anatase-phase TiO$_2$ with 1 Ca substituted for Ti and 1 O atom removed in a cell of 12 formula units, most stable configuration found, cell and ions fully relaxed, Cm symmetry by DD-PBE0 on r2SCAN+rVV10 geometries (remark: not checked against measurements) -> theoretical E$_g$ 4.16 eV